DFT results

hybrid DFT (HSE06) gives Al on Sn's site next to Ta on Sn's site in rutile SnO2 (P42/mnm) (charge +1, spin 1/2, about Cs symmetry, nucleus: Sn with 6 O at 2.05 to 2.10 Å, 4.64 Å from the atom with the most spin, mean of 2 alike) (remark: the isotropic part lacks core polarization) an A(¹¹⁹Sn) principal value (smallest in magnitude) of 25.8 MHz, a ¹¹⁹Sn HFC tensor principal value (second largest in magnitude) of 30.3 MHz and a largest-magnitude principal value of the ¹¹⁹Sn hyperfine tensor of 30.5 MHz.